Simulation summary

| formula | symmetry | system | functional | remark | result |
|---|---|---|---|---|---|
| cubic cobalt sulfarsenide (CoAsS) | P213 | - | DFT-r2SCAN | - | high-frequency dielectric constant ε∞ (r2SCAN) 18.81 |
| cubic RuBa6Po2 | Fm-3m | (331) face | r2SCAN+rVV10 | - | surface energy 0.37 J m⁻² |
| cubic Pr3SbSe3 | I4132 | - | DFT-HSE06 | 4f levels left out | calculated bandgap 0.80 eV |
| triclinic Al16InAg15Te8S24 | P1 | - | r2SCANh | - | ΔEf -0.78 eV per atom |